the reaction Mo(NH)(PF3)3* → Mo(PF3)3* + NH* on Mo/N-terminated β-Mo2N(001) by rev-vdW-DF2 -> Mo-N distance in the transition state (breaking bond) 2.72 Å, magnitude of the transition state's imaginary frequency (rigid slab) 216 cm-1, net Bader charge on the adsorbate in the transition state -1.35 e, zero-point correction to the forward barrier -0.05 eV
transfer of the CH3C(CH2)(CH3)N ligand from adsorbed Mo(CH3C(CH2)(CH3)N) to the Mo(321) surface, giving Mo* and CH3C(CH2)(CH3)N* by rev-vdW-DF2 (remark: an earlier saddle may be higher) -> Mo-N distance in the transition state (breaking bond) 2.56 Å, magnitude of the transition state's imaginary frequency (rigid slab) 74 cm-1, net Bader charge on the adsorbate in the transition state -1.16 e, zero-point correction to the forward barrier 0.02 eV